NbTiN (space group P4/nmm), using the NbCrN cell parameters
functional: PBEsol
D(E) averaged from about 0.2 eV below to about 0.2 eV above E<sub>F</sub>: 0.614 states/eV per atom
G<sub>Hill</sub>: 122.9 GPa
aggregate Young's modulus Y (VRH): 323.2 GPa
stiffness matrix element C11: 500.3 GPa
stiffness matrix element C12: 302.7 GPa
stiffness matrix element C13: 224.9 GPa

Ca<sub>3</sub>TaO<sub>6</sub> (space group C2/m), biaxial ε<sub>∥</sub> = +3%, (100) plane
functional: AM05
D(E) averaged from about 0.2 eV below to about 0.2 eV above E<sub>F</sub>: 0.898 states/eV per atom
E<sub>strain</sub>: 14.77 meV/atom
average of the two in-plane principal stresses (tension taken as positive): 5.790 GPa

Ga<sub>3</sub>BN<sub>2</sub>Sb<sub>2</sub> (space group Pm)
functional: sX-LDA
D(E) averaged from about 0.2 eV below to about 0.2 eV above E<sub>F</sub>: 0.215 states/eV per atom

FeRhPd<sub>2</sub> (space group P4/mmm), using the FeRhNi<sub>2</sub> cell parameters
functional: v2-sregTM
D(E) averaged from about 0.2 eV below to about 0.2 eV above E<sub>F</sub>: 0.789 states/eV per atom
Fermi velocity averaged over the Fermi surface: 3.860 10⁵ m/s
spin polarization ratio near the Fermi energy: -4.75 %
largest atomic spin magnetic moment: 3.042 Bohr magnetons

FeCo2Ga4 (space group I4/mmm), +2.4% biaxial strain in the (001) plane
functional: r2SCAN
remark: doubtful
D(E) averaged from about 0.2 eV below to about 0.2 eV above E<sub>F</sub>: 0.322 states/eV per atom
spin polarization ratio near the Fermi energy: -64.76 %
largest atomic spin magnetic moment: 1.920 Bohr magnetons

VZnCd<sub>2</sub>Pb<sub>3</sub> (space group C2/m)
functional: HSE06
remark: not the ground state
D(E) averaged from about 0.2 eV below to about 0.2 eV above E<sub>F</sub>: 0.395 states/eV per atom
spin polarization ratio near the Fermi energy: -4.80 %
largest atomic spin magnetic moment: 2.970 Bohr magnetons

HfRh4Zn2Si (space group P4/mmm)
functional: rMS-RPBEl
D(E) averaged from about 0.2 eV below to about 0.2 eV above E<sub>F</sub>: 0.211 states/eV per atom

NbSn2S4Se2 (space group P3m1), on the lattice of NbMo2S4Se2
functional: r2SCAN+D3(BJ)
D(E) averaged from about 0.2 eV below to about 0.2 eV above E<sub>F</sub>: 0.355 states/eV per atom

Cu<sub>2</sub>ZnSi<sub>2</sub> (space group C2/m), +2% equibiaxial strain in (001), other strain components zero
functional: r2SCAN
D(E) averaged from about 0.2 eV below to about 0.2 eV above E<sub>F</sub>: 0.300 states/eV per atom
E<sub>strain</sub>: 8.524 meV/atom
average of the two in-plane principal stresses (tension taken as positive): 4.436 GPa

LaZn2GeC (space group Cmcm)
functional: v2-sregTM
D(E) averaged from about 0.2 eV below to about 0.2 eV above E<sub>F</sub>: 0.419 states/eV per atom

P (space group R-3m), initial space group R-3m
functional: r2SCAN+D4
D(E) averaged from about 0.2 eV below to about 0.2 eV above E<sub>F</sub>: 0.125 states/eV per atom

V<sub>2</sub>Ru (space group P-3m1)
functional: vdW-DF
D(E) averaged from about 0.2 eV below to about 0.2 eV above E<sub>F</sub>: 0.600 states/eV per atom

SrAuAs (space group P-6m2), biaxial ε<sub>∥</sub> = -1.2%, (0001) plane
functional: TM
D(E) averaged from about 0.2 eV below to about 0.2 eV above E<sub>F</sub>: 0.274 states/eV per atom
Fermi velocity averaged over the Fermi surface: 4.034 10⁵ m/s
E<sub>strain</sub>: 4.556 meV/atom
average of the two in-plane principal stresses (tension taken as positive): -2.455 GPa

RbAg<sub>3</sub>I<sub>6</sub> (space group Cmmm)
functional: WC
D(E) averaged from about 0.2 eV below to about 0.2 eV above E<sub>F</sub>: 0.512 states/eV per atom

Hf<sub>2</sub>Pd<sub>3</sub>Au<sub>4</sub> (space group C2/m), +1.6% axial strain in the [010] direction
functional: HSE06
D(E) averaged from about 0.2 eV below to about 0.2 eV above E<sub>F</sub>: 0.255 states/eV per atom
E<sub>strain</sub>: 1.505 meV/atom
σ<sub>uniaxial</sub> (tensile > 0): 1.629 GPa

In5AsSb4 (space group R-3m)
functional: TM
D(E) averaged from about 0.2 eV below to about 0.2 eV above E<sub>F</sub>: 0.630 states/eV per atom

YCu3P2 (space group P-3m1)
functional: r2SCAN+rVV10+SOC
D(E) averaged from about 0.2 eV below to about 0.2 eV above E<sub>F</sub>: 0.066 states/eV per atom

ScGe<sub>2</sub> (space group Cmcm)
functional: PBEsol
D(E) averaged from about 0.2 eV below to about 0.2 eV above E<sub>F</sub>: 0.379 states/eV per atom

V7Cr (space group I4/mmm)
functional: PBEsol+SOC
D(E) averaged from about 0.2 eV below to about 0.2 eV above E<sub>F</sub>: 1.609 states/eV per atom

Zn<sub>2</sub>LaSi<sub>2</sub> (space group P4/mmm)
functional: PBEsol
D(E) averaged from about 0.2 eV below to about 0.2 eV above E<sub>F</sub>: 0.338 states/eV per atom

W (space group Fd-3m), +2.25% equibiaxial strain in (001), other strain components zero
functional: HSE06
D(E) averaged from about 0.2 eV below to about 0.2 eV above E<sub>F</sub>: 0.904 states/eV per atom

Ni<sub>2</sub>Pd<sub>4</sub>Ge<sub>3</sub> (space group Amm2), biaxial ε<sub>∥</sub> = +1%, (001) plane
functional: SG4
D(E) averaged from about 0.2 eV below to about 0.2 eV above E<sub>F</sub>: 0.321 states/eV per atom

PtCu<sub>5</sub>In<sub>4</sub> (space group P3m1), using the PtCu<sub>5</sub>Al<sub>4</sub> cell parameters
functional: r2SCAN
D(E) averaged from about 0.2 eV below to about 0.2 eV above E<sub>F</sub>: 0.299 states/eV per atom

NdPd2Sn2 (space group I4/mmm, No. 139), -3% uniaxial strain along [100], other dimensions held
functional: PBEsol
remark: doubtful
D(E) averaged from about 0.2 eV below to about 0.2 eV above E<sub>F</sub>: 2.046 states/eV per atom
spin polarization ratio near the Fermi energy: 68.11 %